Computed values

1. monoclinic HfO2 (space group P21/c), Sr on Hf's site next to Ta on Hf's site, charge -2, spin 1/2, about C1 symmetry: r²SCAN on HSE06 geometries total spin population on the Hf atoms 0.11 electrons, total spin population on the O atoms 0.26 electrons, total spin population on the Sr atoms 0.00 electrons, total spin population on the Ta atoms 0.63 electrons
2. Ga-Zn-O in the amorphous phase (Ga:Zn at. ratio 1:2), Zn atom (bonded to 4 O; 3.74 Å from the defect) at an O vacancy holding two H (charge +2; as one H on metal and a hydroxyl; the missing O was bonded to 1 Ga and 3 Zn; nearest metals Ga at 1.7 Å, Zn at 2.1 Å, Zn at 2.3 Å, Zn at 2.9 Å and Ga at 3.4 Å): LAK on r²SCAN geometries (remark: such values missed their lab check; a learned potential made the glass) ⁶⁷Zn NMR quadrupolar coupling parameter C_Q -17.6 MHz
3. (Mg, Si)-codoped w-GaN with Mg on 16.7% and Si on 16.7% of cation sites, (0001) film at -2% biaxial strain, one quasi-random Ga32Mg8Si8N48 cell, uniform polarization reversal through the layered hexagonal structure: PBEsol (remark: the same calculation in r2SCAN+rVV10 missed its lab check; real films switch at far lower fields) theoretical intrinsic coercivity from the steepest slope of the polarization-reversal path, forward 50.2 MV/cm, intrinsic coercive field for backward switching, from the steepest slope of the energy path 50.6 MV/cm
4. monoclinic ZrO2 (space group P21/c), point defect Ca_Zr, charge -1, spin 1/2, about C1 symmetry, nucleus: Zr with 7 O at 2.05 to 2.24 Å, 2.22 Å from the atom with the most spin: r²SCAN on HSE06 geometries (remark: this charge is never the stable one; the isotropic part lacks core polarization; in a test radical the isotropic part was over 25% off the all-electron value) axial hyperfine parameter b of ⁹¹Zr (defined by A∥ = a + 2b) 0.51 MHz
5. amorphous Al2O3 on amorphous InGaZn4O7, Zn atom (bonded to 3 O at 1.97 to 2.08 Å and 1 Zn at 2.51 Å; 1.7 Å from the defect's centre; 2.2 Å into the amorphous InGaZn4O7 from the interface) at an O vacancy (charge 0; 1.4 Å into the amorphous InGaZn4O7 from the interface) in a stack: PBEsol ΔSCF on HSE06 geometries (remark: atoms' shifts narrowly missed their lab check; one small model of the interface) Zn 2p XPS peak shift toward higher binding energy from the average position inside the amorphous InGaZn4O7 before the defect is introduced 0.05 eV, initial-state Zn 2p CLS vs. the mean line of the defect-free a-InGaZn4O7 interior 0.71 eV, final-state contribution to the Zn 2p core-level shift relative to the mean line inside defect-free amorphous InGaZn4O7 -0.66 eV
6. Si(OH)3(SiH2CH3) + H2O2 → Si(OH)3(OSiH2CH3) + H2O (in water), undissociated molecules at 1 mol/L in pure water, no explicit solvent: r²SCAN-D4/SMD//B3LYP-D4 (remark: checked against only a few measurements) free energy of reaction ΔGr (T = 25 °C) -550.0 kJ/mol
7. alpha-Al2O3, point defect Mn_Al, net spin 3 μB at charge +1 and 4 μB at charge 0: HSE06 ε(+1/0) − Ev 2.67 eV, Ec − ε(+1/0) 5.44 eV
8. gaseous CrO(OH), name: hydroxooxochromium: binary-encounter-Bethe (BEB) theory on G0W0 levels//ωB97X-D3(BJ) (remark: not checked against measurements) total EI cross section (10 eV) 0.0534 Å², total EI cross section (12 eV) 0.218 Å², total EI cross section (15 eV) 1.06 Å², total EI cross section (20 eV) 2.54 Å², total EI cross section (30 eV) 4.61 Å², total EI cross section (50 eV) 6.58 Å²
9. bare GaN(10-10), ordered monolayer of the phosphonic acid C11H26NO3P (R-PO(OH)2 → RPO3H* + H*, R = 11-aminoundecyl, H* on a surface anion), 4.06 molecules per nm², 2 per cell: BEEF-vdW on rev-vdW-DF2 geometries (remark: not checked against measurements; protons moved, so the layer isn't quite the equation's product) monolayer formation energy per molecule from the uncoated substrate and the vapor (negative values favorable) -4.71 eV
10. monoclinic Ga2O3, C_O-Va_O associate, charge -1, spin 1/2, on the O site with 3 Ga at a mean 1.91 Å and the O site with 4 Ga at a mean 2.01 Å, about Cs symmetry, nucleus: Ga with 3 O at 1.86 to 1.89 Å, with the most spin: PBEsol on HSE06 geometries (remark: this charge is never the stable one; the isotropic part lacks core polarization) A_iso(⁶⁹Ga) 2911 MHz, dipolar hyperfine coupling T(⁶⁹Ga) (A∥ = A_iso + 2T) 73.7 MHz
11. single-layer WSe2 nanosheet, one impact of a neutral 25 eV Kr atom, incident along the normal, aimed at a point 0.1 Å from the highest W atom, on a line that passes 1.84 Å from Se at the top and 1.87 Å from Se at the top, slab at 0 K, depths below the host's highest atom, negative above it: r²SCAN molecular dynamics (remark: one trajectory, not a mean) projectile depth position (t = 78.8 fs) -0.49 angstrom, projectile depth position (t = 114.7 fs) -1.20 angstrom, projectile depth position (t = 141.5 fs) -1.86 angstrom, projectile depth position (t = 164.7 fs) -2.51 angstrom, projectile depth position (t = 186.3 fs) -3.17 angstrom
12. OH-terminated α-cristobalite SiO2(101) with 4.9 single Si-OH groups per nm², band of the C-C stretch of CH3 bonded to C (mixed with the rock of CH3 bonded to C; the higher in wavenumber of 2 such; 2 modes per cell) at the reacting site after the step O-SiMe3* + [AlMe2(OiPr)]2 → O-Al2Me3(OiPr)2* + SiMe4 (earlier: SiMe3(NMe2) binds at O-H and loses NMe2 as HNMe2), 1.6 nm² cell: r²SCAN+rVV10 (remark: not checked against measurements; the product may have lower forms) IIR per cell (E ⊥ surface) 30 km/mol